At the PET-OMAD-S (machine-learned potential) level, Cs2CuAlBr6 in Fm-3m, cubic shows a formation enthalpy of -1.3 eV/atom.
At the PBEsol level, GaSb in P4/mmm shows a formation enthalpy of 0.1 eV/atom. In the lab, GaSb (F-43m) shows a formation enthalpy of -41.8 kJ/mol, or -0.217 eV/atom (298 K).
At the PBE+U level, LiSbMn2O6 in P4mm shows a formation enthalpy of -1.7 eV/atom.
According to MACE-MPA-0 (machine-learned potential), Co2FeZn in P4/mmm, tetragonal has a formation enthalpy of 0.0 eV/atom.
According to PBE+D3, ZnAuGaO4 in R3m, rhombohedral (remark: doubtful: it includes the strain energy of another functional's geometry) has a formation enthalpy of -1.0 eV/atom.
At the PBE level, a 2D form of ScNbSe6 shows a formation enthalpy of -0.8 eV/atom.
According to PBE, TiCo2Ag in P4/mmm (remark: doubtful: it includes the strain energy of another functional's geometry) has a formation enthalpy of 0.0 eV/atom.
According to r2SCAN, SiGe in C2/c, monoclinic has a formation enthalpy of 0.2 eV/atom.
At the r2SCAN level, TiSi2O6 in C222 shows a formation enthalpy of -3.1 eV/atom.
According to PET-OMat-S (machine-learned potential), WZrTe4 in P2_1/m, monoclinic (remark: doubtful: it includes the strain energy of another functional's geometry) has a formation enthalpy of -0.4 eV/atom.
According to PBE, chalcopyrite CuGaS2 (started as I-42d) has a formation enthalpy of -0.6 eV/atom.
According to PBE, TiSiO4 in F-43m has a formation enthalpy of -2.9 eV/atom.
At the MACE-MPA-0 (machine-learned potential) level, Zn2TiGeO6 in R3, rhombohedral shows a formation enthalpy of -2.1 eV/atom.
According to MACE-MPA-0 (machine-learned potential), GaAlSb2 in Ima2, orthorhombic has a formation enthalpy of -0.2 eV/atom.
According to LDA, GaNbS4 in P-6m2, hexagonal (remark: doubtful: it includes the strain energy of another functional's geometry) has a formation enthalpy of -0.7 eV/atom.
At the RPBE level, ZrTaV2Si4 in Pmmm, orthorhombic (remark: doubtful: it includes the strain energy of another functional's geometry) shows a formation enthalpy of -0.3 eV/atom.
At the SevenNet-0 (machine-learned potential) level, Y2CoSn8 in P4/mmm shows a formation enthalpy of -0.4 eV/atom.
According to rVV10, TlGaSSe in P-6m2 has a formation enthalpy of -0.4 eV/atom.
According to PBEsol, Ag2In in P6_3/mmc, hexagonal has a formation enthalpy of 0.0 eV/atom.
At the LDA level, Mn2SnMoO7 in Cm shows a formation enthalpy of -1.8 eV/atom.
According to PBEsol, CeBrCl2 in Pm has a formation enthalpy of -2.2 eV/atom.
According to r2SCAN, Sc2GaN3 in P6_3/mmc, hexagonal has a formation enthalpy of -1.5 eV/atom.
According to AM05, PbGe11 in P3m1, trigonal (remark: doubtful: it includes the strain energy of another functional's geometry) has a formation enthalpy of 0.1 eV/atom.
According to PBE+U, AgFeS2O8 in C2/m, monoclinic has a formation enthalpy of -1.7 eV/atom.
At the PBE level, K7MnAs4 in Pmn2_1, orthorhombic shows a formation enthalpy of -0.3 eV/atom.
According to r2SCAN, Ca2Mg4AsBi3 in P3m1, trigonal has a formation enthalpy of -0.8 eV/atom.
At the SCAN level, Sr3Hf2ZrO9 in P4/mmm, tetragonal (remark: doubtful: it includes the strain energy of another functional's geometry) shows a formation enthalpy of -3.7 eV/atom.
At the revPBE level, FeSnF4 in Cmmm, orthorhombic shows a formation enthalpy of -2.1 eV/atom.
At the PBEsol level, Mg3Sb2 in Pn-3m shows a formation enthalpy of -0.3 eV/atom. Experimentally, Mg3Sb2 (P-3m1) has a formation enthalpy of -68.1 kcal/mol.
At the LDA level, MgZnCl4 in P2/m, monoclinic (remark: doubtful: it includes the strain energy of another functional's geometry) shows a formation enthalpy of -1.7 eV/atom.
At the rev-vdW-DF2 level, GePb2C2 in R3m, rhombohedral shows a formation enthalpy of 0.8 eV/atom.
According to PET-OMat-S (machine-learned potential), CeMgBiSb in P4/nmm, tetragonal has a formation enthalpy of -0.6 eV/atom.